Computed values

| formula | case | functional | remark | vertical (0 → -1) level relative to the valence band maximum of 4H-SiC [eV] | reorganisation energy released in charge state -1 after vertical charge transition from 0 [eV] | vertical (-1 → 0) level relative to the valence band maximum of 4H-SiC [eV] | reorganisation energy released in charge state 0 after vertical charge transition from -1 [eV] | ΔQ = (Σ mi ΔR_i²)^½ between charge states 0 and -1 [amu^½ Å] |
|---|---|---|---|---|---|---|---|---|
| a C vacancy near the interface of nitrided SiO2 on the polar faces of 4H-SiC | 0.8 Å into the 4H-SiC from interface 2, the C face, (000-1), of 4H-SiC against nitrided SiO2, at a site bonded to 1 O + 3 Si | HSE06 | one site in one model; one charge is only metastable; this method missed its lab check | 3.68 | 0.36 | 2.61 | 0.72 | 2.5 |